Computed values

compound	system	theory	remark	result
decomposition of adsorbed RuO(CH$_{2}$CHCHCH$_{2}$) to adsorbed RuO and adsorbed CH$_{2}$CHCHCH$_{2}$ on the Ru(0001) surface	-	rev-vdW-DF2	this method missed its lab check	forward activation barrier from the adsorbed reactant 0.64 eV
*CH₃CH₂C(O)CHCCHCH → *CH₃CH₂C(O)CHCCHC + *H over Ir(211)	-	optB88-vdW//rev-vdW-DF2	the same calculation in rev-vdW-DF2 missed its lab check	forward activation barrier from the adsorbed reactant 0.98 eV
the reaction Mo(NH)F3* → MoF3* + NH* on Mo/N-terminated β-Mo2N(001)	-	r²SCAN+rVV10//rev-vdW-DF2	the same calculation in rev-vdW-DF2 missed its lab check	forward activation barrier from the adsorbed reactant 1.71 eV
dissociation of adsorbed NH$_{3}$ into adsorbed NH$_{2}$ and H on Cl-precovered Rh(111) (7.0 Cl atoms per nm²)	supercell area of 1.01 nm²	RPBE//rev-vdW-DF2	-	forward activation barrier from the adsorbed reactant 2.07 eV; reverse reaction barrier with respect to separately adsorbed products 0.91 eV; transition-state energy relative to the gas-phase reactant 1.54 eV; difference in gas-referenced transition-state energy between the covered and clean surfaces (covered − clean) 0.61 eV
reaction MoO(Cp)* → MoO* + (Cp)* on Mo(111)	-	rev-vdW-DF2	this method missed its lab check	forward activation barrier from the adsorbed reactant 0.56 eV
AlBrCl₂* -> AlCl₂* + Br* on γ-TiAl(110) with Al termination	-	RPBE//rev-vdW-DF2	-	forward activation barrier from the adsorbed reactant 0.16 eV; transition-state energy relative to the gas-phase reactant -1.07 eV
reaction Al(CH3)3* → Al(CH3)2* + CH3* on Al/Ni-terminated NiAl(110) precovered with 0.6 iPr-amd per nm²	1.64 nm² cell, iPr-amd: N,N'-diisopropylacetamidinate	RPBE//rev-vdW-DF2	-	forward activation barrier from the adsorbed reactant 0.34 eV; transition-state energy relative to the gas-phase reactant 0.41 eV
CH$_{3}$OH* → CH$_{3}$* + OH* on the Si-terminated (10-11) surface of hexagonal MoSi$_{2}$	-	rev-vdW-DF2	this method missed its lab check; a structure isn't fully relaxed	forward activation barrier from the adsorbed reactant 0.94 eV; transition-state energy relative to the gas-phase reactant 0.31 eV